DFT results

- In₂V₃TiC₂ [P3m1, No. 156]: HSE06 (remark: doubtful: it includes the strain energy of another functional's geometry) energy of formation -0.54 eV per atom